Simulation summary

- SmCuP<sub>2</sub> in #139, (105) slab: r²SCAN WF 4.19 eV
- Co<sub>3</sub>Ga<sub>2</sub>Ge<sub>2</sub> in #71, (101) slab: r²SCAN WF 4.81 eV
- FeB-type TiSi in #62, (110) slab: r²SCAN WF 4.06 eV
- Ca<sub>2</sub>HgSb in #38, (110) slab: r2SCAN+rVV10 WF 3.23 eV
- HfZn<sub>3</sub>Ga<sub>3</sub> in #166, (01-12) slab: r²SCAN WF 4.17 eV
- Hf<sub>2</sub>GaN in #194, (10-11) slab: r²SCAN WF 3.89 eV
- W<sub>2</sub>B in #140, (103) slab: r²SCAN WF 4.67 eV
- Ru<sub>2</sub>O<sub>5</sub> in #15, (301) slab: r²SCAN WF 6.33 eV
- LaSnBi in Cmcm, (021) surface: r2SCAN+rVV10 WF 4.35 eV
- WC-type ZrTe, (11-20) slab: r²SCAN WF 3.65 eV
- HoVB<sub>4</sub> in #55, (041) slab: r²SCAN WF 3.98 eV
- TiCo<sub>6</sub>Ge<sub>6</sub> in #191, (10-11) slab: r²SCAN WF 4.70 eV
- Ti<sub>2</sub>Si in #140, (312) slab: r²SCAN WF 3.90 eV
- Y<sub>2</sub>ZnSi<sub>3</sub> in #70, (100) slab: r²SCAN WF 4.11 eV
- BaCuSn2 in Cmcm, (131) surface: r²SCAN WF 3.37 eV
- PdPt<sub>3</sub> in #139, (101) slab: r²SCAN WF 5.17 eV